Task: estimate the HISS result for interstitial F in a-InGaZnO4 at a reduced density of 5.24 g/cm³ (fluoride site in the -1 state, F–cation distances 2.01 Å (Zn) and 2.16 Å (In), EF at the CB edge, ref. ½F2) (remark: a learned potential made the glass; not checked against measurements; one site in one model).
Answer: energy required to form the defect in charge state -1 -4.38 eV

Q: What does HSE06 (relaxed in HSE06) give for chlorine interstitial in a-In2O3 (at a site where it is a chloride anion at net charge -1, Cl bound to In neighbors at 2.56 and 2.97 Å, electron chemical potential at the CBM, μ_Cl = ½μ(Cl2)) (remark: a learned potential made the glass; not checked against measurements; one site in one model)?
A: The energy required to form the defect in charge state -1 is -0.34 eV.

Q: What does optB88-vdW//rev-vdW-DF2 give for cyclo[C(CH2CH3)(SiCl)CHCHCHCH] adsorbed on Ni/Si-terminated NiSi(010) (axes b < a < c) (remark: the same calculation in rev-vdW-DF2 missed its lab check)?
A: The formation energy w.r.t. CH4(g) + SiH4(g) + HCl(g) + H2(g) is 3.89 eV.

Task: estimate the optB88-vdW//rev-vdW-DF2 result for CH3C(O)2CHC(CH2)O adsorbed on Rh(211) (remark: the same calculation in rev-vdW-DF2 missed its lab check).
Answer: formation energy relative to CH4(g), H2O(g) and H2(g) 4.48 eV

Task: estimate the optB88-vdW//rev-vdW-DF2 result for CH3CH2CH2C adsorbed on Al/Ir-terminated IrAl(110) (remark: the same calculation in rev-vdW-DF2 missed its lab check).
Answer: formation energy ΔEf with respect to gaseous CH4 and H2 2.82 eV

Task: estimate the optB88-vdW//rev-vdW-DF2 result for Al(CH3)Cp adsorbed on Al-terminated γ-TiAl(110) (remark: the same calculation in rev-vdW-DF2 missed its lab check).
Answer: formation energy (reference species: Al(s), CH4(g), H2(g)) 5.14 eV

Q: What does rev-vdW-DF2 give for cyclo[C(CCH)CHCH(O)CHCHCH] adsorbed on Mo(111) (remark: this method missed its lab check)?
A: The formation energy relative to CH4(g), H2O(g) and H2(g) is 6.48 eV.

Task: estimate the HSE06 (relaxed in HSE06) result for an interstitial O2 molecule in amorphous In-Ga-Zn oxide (In:Ga:Zn = 2:1:1) (at a site beside a void where it rests at charge 0 as a triplet O2 molecule, with O bonded to no metal, and O bonded to Zn at 2.49 Å, Fermi level at the conduction band minimum, against O2 gas) (remark: a learned potential made the glass; not checked against measurements, and a related check on crystals missed; without dispersion; one site in one model; includes a lasting rearrangement of the glass).
Answer: energy required to form the defect in charge state -2 0.42 eV